Computed values

zirconium titanium palladium oxide (ZrTi2PdO) (Cmcm), spin-orbit: if heavy by DFT (r2SCAN) → line resistivity at 8 nm linewidth and 300 K (square cross-section, r2SCAN with any spin-orbit coupling correction) 63.9 μΩ cm
CrSi2-type HfSn2 by r2SCAN+rVV10 → width of the photon-energy range with indefinite permittivity 0.00 eV, chroma in the L*a*b* color space 2, L* value 79, CIELAB red–green component 2, b* value -1, smallest principal value of ħω_p 4.42 eV